Simulation summary

The silicon–tungsten complex (Si_Hf–W_Hf) in HZO (Pc) (polar orthorhombic phase, Hf and Zr in alternate (001) planes, charge 0, spin 1, about C1 symmetry, nucleus: Zr with 7 O at 2.06 to 2.26 Å, 3.35 Å from the atom with the most spin) was studied in HSE06 (remark: hardly checked against measurements for such a metal; the isotropic part lacks core polarization), where its b(⁹¹Zr) (axial hf coupling, A∥ = a + 2b) equals 0.36 MHz. Rh on Ga's site in β-Ga2O3 (C2/m) (on the Ga site with 6 O neighbours at a mean 2.00 Å, net spin 1 μB at charge +1 and 0 μB at charge 0) was studied in r2SCAN (remark: the host also self-traps holes; such barriers missed their lab check, and real ones can be far lower), where its Marcus barrier for hole capture in charge state 0 equals 0.03 eV.